First-principles data

| Compound | Space group | experiment | Functional | Result |
|---|---|---|---|---|
| LiFeSe<sub>4</sub>O<sub>10</sub> | Pnc2 | - | r²SCAN+U | magnetic moment 0.00 μB per atom |
| NaTaF4 | P21/c | - | hybrid DFT (HSE06) | computed band gap 2.19 eV |
| BiCoO4 | I41md | - | r²SCAN+U | computed band gap 0.54 eV |
| Cs<sub>3</sub>Ag<sub>3</sub>Bi<sub>2</sub> | R-3m | - | DFT-PBE | formation energy -0.28 eV per atom |
| NaTa<sub>3</sub>N<sub>5</sub> | Cmcm | - | DFT (r2SCAN) | density 9.98 g/cm³; energy above competing phases 42 meV/atom; cohesive energy 6.60 eV/atom; states at Fermi level 0.258 per eV per atom |
| ThIrH5 | Pmc21 | - | DFT (r2SCAN) | volume 9.6 Å³ per atom |
| LiGaGe2Se6 | Cc | LiGaGe2Se6 (Fdd2): band gap = 2.64 eV | DFT-PBE | computed band gap 1.21 eV |
| KMg2InCl6 | Pmn21 | - | the Bethe-Salpeter equation (on r²SCAN's bands) | binding energy of the lowest singlet exciton by the Bethe-Salpeter equation 0.730 eV; height of the first bright exciton above the lowest singlet 0.000 meV; separation of the lowest singlet from the first that isn't dark 0.000 meV; total oscillator strength of the first bright exciton 1.67 per nm³; best-polarised oscillator strength of the first bright exciton 5.0 per nm³; height of the lowest singlet exciton above the lowest triplet 1179.8 meV |
| Rb2ICl2 | Cmmm | - | DFT-PBE | density 2.40 g/cm³; energy above competing phases 22 meV/atom; cohesive energy 2.71 eV/atom |
| MgAl<sub>2</sub>Ge<sub>2</sub> | P-3m1 | - | DFT-PBE | volume 20.1 Å³ per atom |
| KLuNb<sub>2</sub>O<sub>7</sub> | I-4m2 | - | hybrid DFT (HSE06) | formation energy -2.88 eV per atom |
| ZnPt(CN)<sub>2</sub> | I4/mmm | - | DFT (r2SCAN) | magnetic moment 0.00 μB per atom |
| AgCu3ZrTe4 | P-43m | - | DFT (r2SCAN) | density 6.16 g/cm³; energy above competing phases 72 meV/atom; cohesive energy 3.62 eV/atom |
| Mg<sub>2</sub>VB<sub>6</sub> | P6/mmm | - | DFT (r2SCAN) | bulk modulus 192 GPa |
| VFe3Si2 | P-3m1 | - | DFT (r2SCAN) | magnetic moment 0.00 μB per atom |
| BaAs<sub>2</sub>O<sub>6</sub> | P-31m | - | DFT (r2SCAN) | density 5.22 g/cm³; energy above competing phases -48 meV/atom; cohesive energy 4.67 eV/atom |